Simulation summary

| compound | space group | case | experiment | method | remark | result |
|---|---|---|---|---|---|---|
| ordered Sc0.25In0.5Al0.25N | R3m, No. 160 | substitutional Si impurity at the Al site (SiAl), 1 in 4 | - | HSE06 | - | calculated largest eigenvalue gap in the neighborhood of the Fermi level 1.917 eV; calculated E_LUMO − E_HOMO 0.000 eV |
| yttrium scandium oxide YScO3 | Pnma, No. 62 | - | YScO3 (phase not stated): band gap = 5.8 eV (film, co-sputtered on Ge) | DD-RSH-CAM | - | calculated largest eigenvalue gap in the neighborhood of the Fermi level 7.906 eV; calculated E_LUMO − E_HOMO 7.906 eV |
| stannite Cu2FeS4Sn | - | substitutional Zn impurity at the Cu site (ZnCu), 1 in 8 | undoped Cu2FeS4Sn (I-42m): band gap = 1.3 eV | HSE06 | not the ground state; doubtful: the moment doesn't fit the electron count, so bands are partly filled on this k-mesh | calculated largest eigenvalue gap in the neighborhood of the Fermi level 1.024 eV; calculated E_LUMO − E_HOMO 0.000 eV; net μ_spin per cell 15.75 Bohr magnetons; maximum spin magnetic moment on a single atom 3.479 Bohr magnetons |
| MgSO4 | Pmn21 | neutral O vacancy (site 2 of 3), 24-atom cell | - | HISS | - | calculated largest eigenvalue gap in the neighborhood of the Fermi level 8.202 eV; calculated E_LUMO − E_HOMO 8.202 eV |
| AlAsGeSr2 | P-1, No. 2 | - | - | r2SCANh | - | calculated largest eigenvalue gap in the neighborhood of the Fermi level 0.724 eV; calculated E_LUMO − E_HOMO 0.724 eV |
| ordered GaTe0.125Se0.375S0.5 | Pm, No. 6 | neutral Te on the Se site (TeSe) (site 2 of 3), 32-atom cell | - | GW (G0W0 from r2SCAN) | - | calculated largest eigenvalue gap in the neighborhood of the Fermi level 1.975 eV; calculated E_LUMO − E_HOMO 1.975 eV |
| ordered Cs0.25Rb0.25Li0.5Br | Amm2, No. 38 | substitutional Se impurity at the Br site (SeBr) (site 2 of 3), 1 in 16 | - | HISS | - | calculated largest eigenvalue gap in the neighborhood of the Fermi level 2.734 eV; calculated E_LUMO − E_HOMO 2.384 eV; net μ_spin per cell 1 Bohr magnetons; maximum spin magnetic moment on a single atom 0.628 Bohr magnetons |
| Ba2CdBi2 intermetallic | Cmc21, No. 36 | neutral Ba vacancy (VBa) (7-fold site), 30-atom cell | - | HSE06 | - | calculated largest eigenvalue gap in the neighborhood of the Fermi level 0.373 eV; calculated E_LUMO − E_HOMO 0.000 eV |
| GaPSe4 | P-42c | S substituting for Se, 1 in 32 | - | HSE06+D3(BJ) | - | calculated largest eigenvalue gap in the neighborhood of the Fermi level 2.388 eV; calculated E_LUMO − E_HOMO 2.388 eV |
| O7Si2SnZn | C2/c, No. 15 | substitutional Al impurity at the Zn site (AlZn), 1 in 4 | - | HSE06 | - | calculated largest eigenvalue gap in the neighborhood of the Fermi level 2.685 eV; calculated E_LUMO − E_HOMO 1.229 eV; net μ_spin per cell 1 Bohr magnetons; maximum spin magnetic moment on a single atom 0.225 Bohr magnetons |
| Pb4AsI5 | P-1 | neutral Pb vacancy (next to 1 As and 5 I), 30-atom cell | - | DD-RSH-CAM | - | calculated largest eigenvalue gap in the neighborhood of the Fermi level 1.034 eV; maximum spin magnetic moment on a single atom 0.000 Bohr magnetons |
| yttrium scandium nitride YSc2N3 | P21/m, No. 11 | - | - | HSE06 | - | calculated largest eigenvalue gap in the neighborhood of the Fermi level 0.969 eV; calculated E_LUMO − E_HOMO 0.969 eV |
| CdNa2Se4Si | I-4, No. 82 | - | - | HSE12s | - | calculated largest eigenvalue gap in the neighborhood of the Fermi level 3.054 eV; calculated E_LUMO − E_HOMO 3.054 eV |
| ordered Sr0.5Ca0.5SO4 | P-3m1, No. 164 | substitutional Cl impurity at the O site (ClO) (1-fold site), 1 in 24 | - | r2SCAN | - | calculated largest eigenvalue gap in the neighborhood of the Fermi level 2.650 eV |
| calcium lead sulfide CaPb4S5 | I4/m, No. 87 | substitutional Al impurity at the Pb site (AlPb), 1 in 12 | - | HSE06 | - | calculated largest eigenvalue gap in the neighborhood of the Fermi level 1.684 eV; calculated E_LUMO − E_HOMO 0.000 eV |
| NaP2S6Sb | P21, No. 4 | - | - | r2SCAN | - | calculated largest eigenvalue gap in the neighborhood of the Fermi level 2.465 eV; calculated E_LUMO − E_HOMO 2.465 eV |
| ordered Sn0.4Si0.6 | I-4m2, No. 119 | - | - | HSE06 | - | calculated largest eigenvalue gap in the neighborhood of the Fermi level 0.579 eV; calculated E_LUMO − E_HOMO 0.579 eV |
| ordered GaTe0.5Se0.25S0.25 | - | 2D slab | - | PBEsol+D3 | - | calculated largest eigenvalue gap in the neighborhood of the Fermi level 1.532 eV; calculated E_LUMO − E_HOMO 1.532 eV |
| ordered GeSe0.4Te0.6 | Cm, No. 8 | - | - | HSE06 | - | calculated largest eigenvalue gap in the neighborhood of the Fermi level 0.797 eV; calculated E_LUMO − E_HOMO 0.797 eV |
| Cu4P3Se4 | P-1, No. 2 | substitutional As impurity at the P site (AsP) (site 2 of 3), 1 in 12 | - | DD-r2SCANH | - | calculated largest eigenvalue gap in the neighborhood of the Fermi level 1.661 eV; calculated E_LUMO − E_HOMO 1.661 eV |
| strontium gold bismuth oxide Sr2AuBiO6 | C2/m, No. 12 | neutral Bi self-interstitial (Bi_i), 50-atom cell | - | HSE06 | - | calculated largest eigenvalue gap in the neighborhood of the Fermi level 1.276 eV; calculated E_LUMO − E_HOMO 0.960 eV; net μ_spin per cell 1 Bohr magnetons; maximum spin magnetic moment on a single atom 0.191 Bohr magnetons |
| GeS2 | Fdd2, No. 43 | substitutional Se impurity at the S site (SeS) (site 1 of 3), 1 in 24 | undoped GeS2 (phase not stated): band gap = 3.4 eV | DD-r2SCANH | - | calculated largest eigenvalue gap in the neighborhood of the Fermi level 4.284 eV; calculated E_LUMO − E_HOMO 4.284 eV |
| gallium aluminum phosphide GaAl5P6 | P-4m2, No. 115 | neutral P vacancy (VP) (site 2 of 3), 48-atom cell | - | TASK | doubtful | calculated largest eigenvalue gap in the neighborhood of the Fermi level 1.344 eV |
| AsCuO4Tl2 | P21, No. 4 | substitutional P impurity at the As site (PAs), 1 in 4 | - | GW (G0W0 from HSE06) | - | calculated largest eigenvalue gap in the neighborhood of the Fermi level 3.458 eV; calculated E_LUMO − E_HOMO 3.458 eV |